Calculated properties

We ran PET-OMAD-S (machine-learned potential) on B3CHf2 (space group Imm2, no. 44) and found that its lowest optical phonon at the zone centre (negative if imaginary) is 153.2 cm⁻¹.
We ran r2SCAN meta-GGA on Al2As3BiIn2 (space group R3m, no. 160) and found that its lowest optical phonon at the zone centre (negative if imaginary) is 21.80 cm⁻¹.